* Ta₄VGe₃ (tantalum vanadium germanide) (#140), (111) slab: DFT-r2SCAN WF 4.32 eV